{"formula": "cubic TiW(111) [bcc (111)]/hexagonal Si3N4(10-10), coincidence cell 2", "xc": "r2SCAN+rVV10", "remark": "this method failed a lab check: work of separation", "work of separation [J/m²]": 3.65}
{"formula": "cubic Si(110)/orthorhombic CsPbBr3(010), coincidence cell 2", "xc": "r2SCAN+rVV10", "work of separation [J/m²]": 0.930, "shortest distance across [Å]": 2.31, "interface dipole [eV]": -0.203}
{"formula": "monoclinic MgGeO3(110)/rhombohedral NaYS2(10-11)", "xc": "r2SCAN+rVV10", "work of separation [J/m²]": 0.952, "shortest distance across [Å]": 2.21, "interface dipole [eV]": 0.295}
{"formula": "Fm-3m Pt(110) on Cmc21 Ge2ON2(110)", "xc": "r2SCAN+rVV10 with HSE06 band edges", "remark": "this method failed a lab check: a barrier's change between two metals on one substrate", "electron barrier [eV]": 2.22, "hole barrier [eV]": 2.24}